DFT results

Task: estimate the optB88-vdW result for As<sub>4</sub>Cl<sub>4</sub>S<sub>3</sub>Se (Cm) (remark: doubtful: it includes the strain energy of another functional's geometry).
Answer: energy of mixing from AsSCl and AsSeCl in the P21/m structure 5.580 meV/atom